{"compound": "Hf₂CoNi", "space_group": "#123", "method": "r²SCAN", "absorption of a small sphere in water (400 to 700 nm) [μm²/μm³]": 16, "absorption of a small sphere in water (700 to 1350 nm) [μm²/μm³]": 6.8}
{"compound": "LaMgAg2", "space_group": "Fm-3m", "method": "r²SCAN", "absorption of a small sphere in water (400 to 700 nm) [μm²/μm³]": 29, "absorption of a small sphere in water (700 to 1350 nm) [μm²/μm³]": 6.7}
{"compound": "Ba₂CuGe₂Si", "space_group": "#69", "method": "r²SCAN", "absorption of a small sphere in water (400 to 700 nm) [μm²/μm³]": 12, "absorption of a small sphere in water (700 to 1350 nm) [μm²/μm³]": 5.2}
{"compound": "Ca₃GaAlSi₂", "space_group": "#44", "method": "r²SCAN", "absorption of a small sphere in water (400 to 700 nm) [μm²/μm³]": 12, "absorption of a small sphere in water (700 to 1350 nm) [μm²/μm³]": 5.4}